Calculated properties

BN, free-standing 2D crystal / DFT-PBEsol / calculated electronic band gap: 4.62 eV
Al2InN3 (No. 156), -3% biaxial strain in the (0001) plane / DFT-PBEsol / calculated electronic band gap: 0.94 eV